[r2SCAN+D4] GeSbI (R3̄m): bulk modulus = 23 GPa
[HSE06] K₂GeSi₁₀ (Ama2): energy of formation = 0.0 eV per atom